According to PBE0@PBE, monoclinic Ge5SiP6 in Cm (+2.4% uniaxial strain along [100]) has a calculated band-gap energy of 1.3 eV.
According to rev-vdW-DF2, trigonal Mo2SeTe3 in P3m1 (+2.4% biaxial strain in the (0001) plane) has a strain along the (0001) plane normal of -1.183 %.
At the PBE+U level, monoclinic LaFe3B4O12 in C2 shows a magnetization M of 0.2 μB/atom.
At the PBEsol level, tetragonal NaAsTe2 in P4/mbm (at 1.5 GPa) shows a ΔV/V0 of -7.469 %.